First-principles data

an O vacancy with added H and OH near the interface of amorphous SiO2 on monolayer MoS2 (in the amorphous SiO₂, 1.8 Å away from interface 1) was studied in HISS (remark: one site in one model; includes a wider rearrangement of the stack; a lower structure may be missing; not checked against measurements), where its binding energy (positive if bound) relative to a free H atom and a free OH radical (Fermi level at the VBM of monolayer MoS2) equals 7.30 eV.